Computed values

crystal  space group  system  experiment  method  remark  computed E_gap [eV]
ordered Mg0.5Cd0.5S0.5Se0.5  Pmn21, No. 31  (100) slab, 4.2 Å slab  -  DFT (LDA)  -  2.65
Ca4Co3NiO4  Fmmm, No. 69  -  -  HISS  -  0.00
Hf2Zr2CoRuSi4  Cm, No. 8  -  -  DFT (LDA)  -  0.00
Ti3MoAl2  P-3m1  (11-20) surface, 8.9 Å film  -  DFT (r2SCAN)  -  0.00
ZrSb  Cmcm, No. 63  (010) slab, 5.2 Å slab  -  hybrid DFT (HSE06)  -  0.00
CdIn2GeAs4  I-42m  (100) surface, 15.1 Å film  -  PBEsol+D3  -  0.00
MgWRh2  P4/mmm, No. 123  (110) slab, 4.0 Å slab  -  HISS  -  0.00
ordered Ag2Te0.5SeS1.5  C2/m, No. 12  -  -  LDA (VWN)  -  0.00
half-Heusler ScNiBi  -  (110) slab, 8.7 Å slab  -  DFT (PBEsol)  doubtful: the gap is so narrow that the bands may be crossed or inverted  0.04
TaRh  Pmma, No. 51  -  TaRh (phase not stated): band gap = 0 eV (a metal, no gap)  r2SCAN-L  -  0.00
SnSiGeSe6  C2  -  -  M06-SX  -  2.51
NbPtSi  Pnma, No. 62  (110) slab, 9.8 Å slab  -  EV93  -  0.00
RuCoNiCu2Al5  Amm2, No. 38  -  -  HSE12s  -  0.00
NiPS  Pca21, No. 29  (010) slab, 11.0 Å slab  -  DFT (r2SCAN)  -  0.00
TaVMo  -  (100) film, about 8 Å thick (on the ordered crystal's own axes), with Ti for the outermost V  -  hybrid DFT (HSE06)  -  0.00
SnGe4Se4Te  R3m  -  -  hybrid DFT (HSE06)  -  0.42